[r2SCAN+U] Zn3Mn9O16 (P-4m2, No. 115) (remark: the magnetic order is undecided): maximum local magnetic moment = 4.02 Bohr magnetons, saturation magnetization = 0.19 T, energy by which FM order is favored over the best competing order = -44 meV per magnetic atom
[r2SCAN] TiCrC2 (R-3m, No. 166) (remark: the magnetic order is undecided): maximum local magnetic moment = 1.77 Bohr magnetons, saturation magnetization = 0.55 T, magnitude of the spin polarization at the Fermi level = 71 %, energy by which FM order is favored over the best competing order = 1 meV per magnetic atom
[r2SCAN+U] La15Cu16InO48 (R3): maximum local magnetic moment = 0.80 Bohr magnetons, saturation magnetization = 0.00 T
[r2SCAN0] Hf7Sn8TaF48 (I4/mmm, No. 139) (remark: the magnetic order is undecided): maximum local magnetic moment = 0.39 Bohr magnetons, saturation magnetization = 0.01 T
[r2SCANh] WAg8Ge7Si8P24 (Cm, No. 8) (remark: the magnetic order is undecided): maximum local magnetic moment = 0.24 Bohr magnetons, saturation magnetization = 0.00 T
[r2SCAN+rVV10] LiMnI4 (P2/m): maximum local magnetic moment = 4.09 Bohr magnetons, saturation magnetization = 0.24 T, magnitude of the spin polarization at the Fermi level = 99 %, energy by which FM order is favored over the best competing order = 22 meV per magnetic atom
[r2SCAN] ZrFe4Al8 (I4/mmm, No. 139): maximum local magnetic moment = 1.89 Bohr magnetons, saturation magnetization = 0.40 T, magnitude of the spin polarization at the Fermi level = 8 %, energy by which FM order is favored over the best competing order = 14 meV per magnetic atom
[r2SCAN+rVV10] Hf3Zn3O (Fd-3m, No. 227): maximum local magnetic moment = 0.02 Bohr magnetons, saturation magnetization = 0.02 T, magnitude of the spin polarization at the Fermi level = 8 %
[HSE06] Rb18La5TiSb12O36 (C2/m, No. 12) (remark: the magnetic order is undecided): maximum local magnetic moment = 0.73 Bohr magnetons, saturation magnetization = 0.01 T
[r2SCAN] PuMnGe (P63/mmc, No. 194): maximum local magnetic moment = 4.96 Bohr magnetons, saturation magnetization = 0.27 T, magnitude of the spin polarization at the Fermi level = 65 %, energy by which FM order is favored over the best competing order = -386 meV per magnetic atom
[r2SCAN] Gd3Co4Ge4 (Immm, No. 71): maximum local magnetic moment = 7.09 Bohr magnetons, saturation magnetization = 0.00 T, magnitude of the spin polarization at the Fermi level = 0.00 %, energy by which FM order is favored over the best competing order = -46 meV per magnetic atom
[r2SCAN] TiMn15Ni16 (Fm-3m, No. 225): maximum local magnetic moment = 3.82 Bohr magnetons, saturation magnetization = 2.13 T, magnitude of the spin polarization at the Fermi level = 37 %, energy by which FM order is favored over the best competing order = 22 meV per magnetic atom
[r2SCAN0] Ba16SbO15 (Fmmm, No. 69): maximum local magnetic moment = 0.43 Bohr magnetons, saturation magnetization = 0.00 T
[r2SCAN] Ba7Sr8MnO16 (C2/m, No. 12) (remark: the magnetic order is undecided): maximum local magnetic moment = 4.31 Bohr magnetons, saturation magnetization = 0.10 T, energy by which FM order is favored over the best competing order = 0.0 meV per magnetic atom
[r2SCAN+U] Li6MnCl8 (Fm-3m): maximum local magnetic moment = 4.48 Bohr magnetons, saturation magnetization = 0.00 T, energy by which FM order is favored over the best competing order = -1 meV per magnetic atom
[r2SCAN+U] Ba16Mn7ZrO32 (C2/m, No. 12) (remark: the magnetic order is undecided): maximum local magnetic moment = 2.65 Bohr magnetons, saturation magnetization = 0.04 T, energy by which FM order is favored over the best competing order = -25 meV per magnetic atom